Calculated properties

We ran r2SCAN on orthorhombic Cr1 Ni1 Rh1 Ru1 (space group #47) and found that its volume is 12.9 Å3/atom.
When orthorhombic Ge6 Lu4 Zn5 (space group #36) is calculated with r2SCAN, the n(Ge 4s) per atom summed over filled states is 1.4, the occupied Ge 4s band centre relative to EF is -9.38 eV, the n(Ge 4p) per atom summed over filled states is 3.5 and the occupied Ge 4p band centre relative to EF is -3.34 eV.
When BaCu2In3 (space group P6/mmm) is calculated with r2SCAN, the absorption cross section per particle volume (C_abs/V) for a small sphere immersed in water, 400 to 700 nm is 20 μm²/μm³ and the absorption cross section per particle volume (C_abs/V) for a small sphere immersed in water, 700 to 1350 nm is 3.6 μm²/μm³.
When monoclinic Ba1 P2 Rh3 (space group #12) is calculated with r2SCAN, the ΔEf is -0.93 eV per atom.
When tetragonal Cr2 Ir9 Ru1 (space group #123) is calculated with r²SCAN+SOC, the chromium orbital moment m_orb for S ∥ c is 0.056 μ_B and the orbital moment μL of Cr with magnetisation parallel to [110] is 0.060 μ_B.
When LaY4Ag5 (space group P4/mmm) is calculated with r2SCAN, the L* value is 71, the CIELAB a* (+ red, − green) is 10, the b* value is 1 and the colour coordinate C* (CIELAB) is 10.
When orthorhombic Ag2 F7 Hg2 Rb1 (space group #71) is calculated with HSE06, the calculated band gap is 1.48 eV.
When tetragonal Ba4 O1 P1 Sb1 (space group #107) is calculated with r²SCAN+rVV10, the electric field gradient Vzz at Sb is -5.85 ×10²¹ V/m², the electric field gradient asymmetry η at the antimony nucleus is 0.00, the magnitude of CQ(Sb) is 76.8 MHz, the highest Sb NQR frequency is 23.0 MHz, the electric field gradient Vzz at P is -1.71 ×10²¹ V/m² and the electric field gradient asymmetry η at the phosphorus nucleus is 0.00.
We ran r2SCAN on orthorhombic ordered RuGa0.25Al0.75 (space group #47) and found that its real part ε1 of the complex permittivity for 633 nm light is -3.6 and its ε″(633 nm) is 3.0.
We ran r2SCAN on cubic Co1 Ir1 Sc1 Ti1 (space group #216) and found that its Sc-3d N(EF) per eV per Sc atom is 0.24, its Ti-3d N(EF) per eV per Ti atom is 0.60, its Co-3d N(EF) per eV per Co atom is 0.14 and its Ir-5d N(EF) per eV per Ir atom is 0.081.
When LiSrTa2O6(OH) (space group Ama2) is calculated with r2SCAN, the magnitude of CQ(Sr) is 13.9 MHz, the highest Sr NQR frequency is 2.29 MHz, the electric field gradient Vzz at H is 4.12 ×10²¹ V/m², the electric field gradient asymmetry η at the hydrogen nucleus is 0.02, the magnitude of CQ(H) is 0.285 MHz and the highest H NQR frequency is 0.215 MHz.
When triclinic C6H2O2Cl4·3H2O (space group #2) is calculated with HSE06, the calculated Eg (direct) is 4.09 eV and the calculated Eg (with SOC) is 4.09 eV.
We ran r2SCAN on tetragonal Al1 Hf2 Ti1 (space group #123) and found that its Fermi-level density of states is 0.81 per eV per atom.
We ran r²SCAN+U on monoclinic Mo1 O4 Y1 (space group #15) and found that its electric field gradient Vzz at Y is -3.91 ×10²¹ V/m², its electric field gradient asymmetry η at the yttrium nucleus is 0.92, its electric field gradient Vzz at Mo is 2.58 ×10²¹ V/m², its electric field gradient asymmetry η at the molybdenum nucleus is 0.64, its magnitude of CQ(Mo) is 1.37 MHz and its highest Mo NQR frequency is 0.386 MHz.
When C13H11NO4 (space group P-1) is calculated with r²SCAN+rVV10, the elastic stiffness constant C45 is -6.3 GPa, the elastic stiffness constant C46 is -1.3 GPa and the elastic stiffness constant C56 is -2.0 GPa.
We ran r2SCAN on trigonal As2 Hf1 K2 O8 (space group #147) and found that its calculated band gap is 4.99 eV.